low-cristobalite SiO2(101) carrying 4.9 single silanol (≡Si–OH) sites per nm², etch step (*O)3SiF + H2S(g) → (*O)2SiF(SH) + *OH (H2S breaking the Si-O back bond), cell area 1.63 nm²; r²SCAN+rVV10 (remark: charges from the smooth valence density); q_Bader(reacting Si) at the TS: 3.18 e; q_Bader(reacting O) at the TS: -1.54 e; q_Bader(reacting S) at the TS: -0.49 e; q_Bader(reacting H) at the TS: 0.57 e
amorphous Si3N4 surface with 4.3 F atoms and 4.3 NH groups per nm², reaction Ru(tmm)(CO)3 → RuC7H6O3* (in which the surface's Si-N bond parts; Ru(tmm)(CO)3 = tricarbonyl(trimethylenemethane)ruthenium), surface cell area 1.16 nm²; r²SCAN+rVV10 (remark: one patch of a glass that a learned potential made; the slab has a lower form); Bader partial charge on the reacting Si atom in the transition-state structure: 3.18 e; Bader partial charge on the reacting N atom in the transition-state structure: -1.70 e; Bader partial charge on the reacting C atom in the transition-state structure: 0.92 e; Bader partial charge on the reacting O atom in the transition-state structure: -1.31 e